Simulation summary

According to harmonic transition-state theory on optB88-vdW//rev-vdW-DF2, the TaN(10-11) surface reaction C2H4* → CH2CH* + H* (ε phase, N-terminated slab) (remark: the same calculation in rev-vdW-DF2 missed its lab check on barriers) has a log10(k_f/s⁻¹) at 200 °C of 5.8, a log10(k_f/s⁻¹) at 300 °C of 7.0, a log10(k_f/s⁻¹) at 400 °C of 7.8, a base-10 logarithm of the per-site reverse rate constant in s⁻¹ at 300 °C and unit coverages of 3.1 and a log₁₀ of the surface reaction probability per collision from the gas phase at 300 °C of 0.0. At the harmonic transition-state theory on rev-vdW-DF2 level, the reaction SiH4* + Cl* → SiH3* + HCl* on Si-terminated tetragonal WSi2(112) (remark: this method missed its lab check on barriers) shows a log10 of the forward rate constant in site⁻¹ s⁻¹ at 200 °C and unit coverages of -3.5, a log10 of the forward rate constant in site⁻¹ s⁻¹ at 300 °C and unit coverages of -0.9, a log10 of the forward rate constant in site⁻¹ s⁻¹ at 400 °C and unit coverages of 0.9 and a base-10 logarithm of the per-site reverse rate constant in s⁻¹ at 300 °C and unit coverages of 5.0.